compound  space group  theory  magnetic moment per atom [μB per atom]
YVGe  P4/nmm  DFT (r2SCAN)  0.21
RbEuCl3  Pnma  r2SCAN+rVV10  1.40
BaMn4Sb12  Im-3  r2SCAN+rVV10  0.00
NiAuSe2  P63/mmc  DFT (r2SCAN)  0.00